compound, case, functional, remark, result
monoclinic HfO2(-111) with hydroxyl coverages of 2.3 OH/nm² (terminal) and 2.3 OH/nm² (bridging), "reaction O-Ta(NMe2)4* + H2O → O-Ta(NMe2)3(OH)* + HNMe2 (co-reactant's ligand exchange; following O-H* + Ta(NMe2)5 → O-Ta(NMe2)4* + HNMe2; the grafted Ta is bonded to one O and one OH of the surface), 1.31 nm² cell", rev-vdW-DF2//r2SCAN+rVV10, not checked against measurements, "precursor-state adsorption energy before reaction (negative = bound) -0.91 eV; reaction energy from separated reactants to separated products -1.24 eV; reaction energy for the lowest-energy site found, between separated reactants and separated products -1.45 eV; reaction energy ΔE, separated reactants → adsorbed products (before desorption) -0.21 eV"
Ge(110):H (1 H per top Ge), "etch step (*Ge)(*GeH)2GeH + HBr(g) → (*GeH)2GeHBr + *GeH (HBr breaking the Ge-Ge back bond), 1.36 nm² cell", RPBE//r2SCAN+rVV10, not checked against measurements, adsorption energy of the pre-reaction complex (negative if exothermic) 0.04 eV; ΔE (separated reactants → product) 0.15 eV
α-cristobalite SiO2(101) with 4.9 single silanols per nm², "reaction O-H* + Al2Me6 → O-Al2Me5* + CH4 (first ligand exchange), 1.63 nm² cell", RPBE//r2SCAN+rVV10, not checked against measurements, "energy of adsorption of the unreacted species (exothermic taken as negative) 0.31 eV; reaction energy from separated reactants to separated products -1.59 eV; net energy change from isolated reactants to isolated products at the most favorable site examined -1.54 eV; ΔE (separated reactants → adsorbed products, before desorption) -1.26 eV; desorption energy E_des of the gaseous product -0.33 eV"
"Si(100)-(2×1), with one Br on each dimer atom", "etch step (*Si)2SiBr2 + HBr(g) → (*Si)SiBr3 + *SiH (HBr breaking the Si-Si back bond; once the site has reacted with 1 Br2), 1.18 nm² cell", RPBE//r2SCAN+rVV10, not checked against measurements; includes the strain of a crowded layer; one ligand starts as a bridge to another atom, adsorption energy of the unreacted molecule (negative = exothermic) 0.09 eV
bare MgO(100), "ligand transfer O* + CF4 → O-CF3* + F*, which hands F to a top Mg atom (originally bonded to 5 O), 1.41 nm² cell", HSE06-D3(BJ)//r2SCAN+rVV10, not checked against measurements, adsorption energy of the unreacted molecule (negative = exothermic) -0.23 eV; ΔE_rxn (separated reactants → product) -0.52 eV
α-PdCl2(110), "ligand transfer Cl* + Hacac → acac* + HCl, which hands acac to a top Pd atom (originally bonded to 4 Cl), 1.55 nm² cell", HSE06-D3(BJ)//r2SCAN+rVV10, not checked against measurements, "adsorption energy of the unreacted molecule (negative = exothermic) -0.70 eV; reaction energy before product desorption, relative to the separated reactants 2.15 eV; ΔEr between separated reactants and separated products, surface in its lowest-lying structure found 1.23 eV"
β-Si3N4(0001) slab with 6.0 NH2 and 6.0 NH surface sites per nm², "reaction N-H* + BF3 → N-BF2* + HF (first ligand exchange), 1.50 nm² cell", HSE06-D3(BJ)//r2SCAN+rVV10 with a CCSD(T) cluster correction, not checked against measurements, "energy of adsorption of the unreacted species (exothermic taken as negative) -1.39 eV; reaction energy from separated reactants to separated products 0.02 eV; ΔE (separated reactants → adsorbed products, before desorption) -0.15 eV; desorption energy E_des of the gaseous product 0.18 eV"
InN(0001) surface with hydrogen adatoms, "reaction H2O(g) + H* → OH* + H2(g) (exchange with a surface group; the molecule's H atom bonds to the surface group's H atom, and the rest of the molecule stays on the surface) at a surface In atom, H on three top atoms in four, 1.30 nm² cell", rev-vdW-DF2//r2SCAN+rVV10, not checked against measurements, "precursor-state adsorption energy before reaction (negative = bound) -0.96 eV; reaction energy from separated reactants to separated products -0.54 eV; reaction energy ΔE, separated reactants → adsorbed products (before desorption) -0.59 eV; E_des of the gaseous product 0.05 eV"
0.5 ML O/W(110) in the (2×1) phase with O in threefold hollows, "reaction WF6 → WF5* + F* (dissociative adsorption), 1.13 nm² cell", r2SCAN+rVV10, not checked against measurements, "precursor-state adsorption energy before reaction (negative = bound) -0.76 eV; energy change from the separated reactants to the product, at the best site located -1.29 eV"
otherwise clean AlN(10-10), "reaction GeH4(g) + NH2* → NH(GeH3)* + H2(g) (exchange with a surface group; the molecule's Ge atom gives one of its own H atoms to the leaving group, and takes the surface's) at a surface Al atom, a neighbouring N bears H, 1.23 nm² cell", HSE06-D3(BJ)//r2SCAN+rVV10, not checked against measurements; the reference surface relaxed to a lower form; the surface rearranged as it relaxed, "precursor-state adsorption energy before reaction (negative = bound) -0.68 eV; reaction energy from separated reactants to separated products 0.20 eV; reaction energy ΔE, separated reactants → adsorbed products (before desorption) -0.14 eV; E_des of the gaseous product 0.34 eV"
bare InP(110), "reaction Ti(NMe2)4 → Ti(NMe2)3* + NMe2* (dissociative adsorption), 1.47 nm² cell", ωB97M-V//r2SCAN+rVV10, not checked against measurements, "precursor-state adsorption energy before reaction (negative = bound) -1.70 eV; reaction energy ΔE, separated reactants → product -1.18 eV"
clean w-ZnO(10-10), "ligand transfer O* + TaF5 → O-TaF4* + F*, which hands F to a top Zn atom (originally bonded to 3 O), 1.34 nm² cell", HSE06-D3(BJ)//r2SCAN+rVV10, not checked against measurements, "adsorption energy of the unreacted molecule (negative = exothermic) -3.02 eV; ΔE_rxn (separated reactants → product) -2.08 eV; product energy relative to the isolated reactants, at the most favourable site found -2.58 eV"
GaN(11-20) surface without adsorbates, "reaction Mg(C5H5)2(g) → MgC5H5* + C5H5* (dissociative adsorption; MgC5H5 goes to the Ga atom and C5H5 to the N atom) at two top atoms that face each other across a trough (bare Ga and bare N), 1.14 nm² cell", HSE06-D3(BJ)//r2SCAN+rVV10, not checked against measurements, precursor-state adsorption energy before reaction (negative = bound) -2.11 eV
"4H-SiC(0001), with one H on each top Si atom", "etch step (*C)3Si• + HCl(g) → (*C)3SiCl + H(g) (the dangling bond taking Cl from HCl), 0.98 nm² cell", HSE06-D3(BJ)//r2SCAN+rVV10 with a ωB97M-V cluster correction, not checked against measurements; on the hexagonally stacked one of this polytype's two terraces, adsorption energy of the pre-reaction complex (negative if exothermic) -0.13 eV; reaction energy from separated reactants to separated products -0.53 eV; energy of the adsorbed products relative to the separated reactants -0.52 eV; desorption energy of the gas-phase product -0.01 eV
adsorbate-free GaAs(001)-β2(2×4), "reaction Zn(C2H5)2(g) → ZnC2H5* + C2H5* (dissociative adsorption) at the two atoms of one dimer (bare As and bare As), the dimer is a top one, 2.55 nm² cell", HSE06-D3(BJ)//r2SCAN+rVV10, not checked against measurements, "precursor-state adsorption energy before reaction (negative = bound) -0.83 eV; reaction energy ΔE, separated reactants → product -1.57 eV"
clean r-TiO2(110), "reaction TiCl4 → TiCl3* + Cl* (dissociative adsorption), 1.15 nm² cell", rev-vdW-DF2//r2SCAN+rVV10, not checked against measurements; sensitive to the slab's thickness, "precursor-state adsorption energy before reaction (negative = bound) -0.61 eV; reaction energy ΔE, separated reactants → product -1.56 eV; energy change from the separated reactants to the product, at the best site located -2.23 eV"
ZnF2(110) with one added ZnF2 unit, "ligand transfer F* + BCl3 → Cl* + BFCl2, which hands Cl to the added Zn atom (originally bonded to 5 F), 1.65 nm² cell", r2SCAN+rVV10, not checked against measurements, "adsorption energy of the unreacted molecule (negative = exothermic) -1.56 eV; reaction energy before product desorption, relative to the separated reactants -1.43 eV; ΔEr between separated reactants and separated products, surface in its lowest-lying structure found -1.02 eV"
hydroxylated α-Al2O3(0001) slab carrying 15.3 bridging OH groups per square nanometre, "reaction O-Zr(NMe2)3* + H2O → O-Zr(NMe2)2(OH)* + HNMe2 (co-reactant's ligand exchange; following O-H* + Zr(NMe2)4 → O-Zr(NMe2)3* + HNMe2; the grafted Zr is bonded to one O and two OH of the surface), 1.37 nm² cell", r2SCAN+rVV10, not checked against measurements, "energy of adsorption of the unreacted species (exothermic taken as negative) -0.73 eV; reaction energy from separated reactants to separated products -0.49 eV; net energy change from isolated reactants to isolated products at the most favorable site examined -0.81 eV; ΔE (separated reactants → adsorbed products, before desorption) -0.84 eV; desorption energy E_des of the gaseous product 0.35 eV"
hydroxylated bixbyite In2O3(111) with 3.4 bridging OH/nm², "reaction OH* + tBuOH → OtBu* + H2O (surface group's replacement), 1.78 nm² cell", rev-vdW-DF2//r2SCAN+rVV10, not checked against measurements, precursor-state adsorption energy before reaction (negative = bound) -1.14 eV
"Si0.5Ge0.5(100)-(2×1), with one H on each dimer atom", "etch step (*Si)GeH3 + H(g) → *Si• + GeH4(g) (H• breaking the last Ge-Si back bond, from the Ge side; once the site has reacted with 2 H2), at a site with one Ge that starts bonded to H at 1.53, H at 1.53, H at 1.54 and Si at 2.40 Å, whose 2.40 Å bond breaks, 1.22 nm² cell", RPBE//r2SCAN+rVV10, not checked against measurements; one random arrangement of the alloy, adsorption energy of the pre-reaction complex (negative if exothermic) 0.07 eV
clean Ni(100), "etch step CF4(g) → CF3 (on 3 Ni) + F (on 2 Ni) (CF4 breaking its C-F bond), 0.96 nm² cell", RPBE//r2SCAN+rVV10, not checked against measurements, adsorption energy of the unreacted molecule (negative = exothermic) 0.16 eV; ΔE_rxn (separated reactants → product) 0.29 eV
"a-Si2N2O with coverages of 1.7 nm⁻² for NH2, 3.4 nm⁻² for OH and 3.4 nm⁻² for NH", "etch step (*NH)2(*O)Si(OH) + HCl(g) → (*NH)2SiCl(OH) + *OH (HCl breaking the Si-O back bond), at the Si that starts bonded to O at 1.62, O at 1.66, N at 1.70 and N at 1.73 Å, whose 1.66 Å bond breaks, 1.18 nm² cell", RPBE//r2SCAN+rVV10, "not checked against measurements; a proton is already shared or passed in the adsorbed state; one patch of a glass that a learned potential made; one site of one small amorphous model; the surface is metastable, as it has a lower form", adsorption energy of the pre-reaction complex (negative if exothermic) -0.35 eV
Cl-covered Ge(001)-2×1, "reaction Si2H6(g) + Cl* → SiH3* + SiH3Cl(g) (exchange with a surface group; the two bonds swap partners) at a surface Sn atom next to Ge, 2.56 nm² cell", r2SCAN+rVV10, not checked against measurements, "precursor-state adsorption energy before reaction (negative = bound) -0.33 eV; reaction energy from separated reactants to separated products -0.68 eV; reaction energy ΔE, separated reactants → adsorbed products (before desorption) -0.77 eV; E_des of the gaseous product 0.09 eV"
bare TiN(100) facet, "reaction SiH2(NEt2)2 → SiH2(NEt2)* + NEt2* (dissociative adsorption), 1.16 nm² cell", r2SCAN+rVV10, not checked against measurements; its electronic state is in doubt, "precursor-state adsorption energy before reaction (negative = bound) -2.74 eV; reaction energy ΔE, separated reactants → product -1.53 eV"
hydroxylated hexagonal La2O3(0001) (10.0 OH nm⁻²), "reaction OH* + H2O2 → OOH* + H2O (surface group's replacement), 1.20 nm² cell", rev-vdW-DF2//r2SCAN+rVV10, not checked against measurements, "precursor-state adsorption energy before reaction (negative = bound) -1.17 eV; reaction energy for the lowest-energy site found, between separated reactants and separated products -0.59 eV"